{"compound": "Mn-doped 4H-SiC (P6₃mc, 1.56% of Si sites substituted, 7.6×10²⁰ cm⁻³)", "system": "r2SCAN cell dimensions of the dopant-free crystal, periodic neutral dopants, k site 4-fold coordinated by C, local point group 3m, spin-orbit effects excluded", "method": "HSE06 on r2SCAN geometries", "remark": "not checked against measurements; another form is close in energy, and other methods may prefer it", "theoretical average energy of the lowest majority-spin Mn d gap state above the VB edge [eV]": 1.16, "theoretical bottom of the lowest majority-spin Mn d level in the gap (above the valence band edge) [eV]": 1.16, "theoretical top of the lowest in-gap Mn d level in the majority-spin channel, above the VBM [eV]": 1.16, "filling of the lowest in-gap Mn d level (majority spin) [%]": 100, "share on Mn of the lowest majority-spin Mn d level in the gap [%]": 41}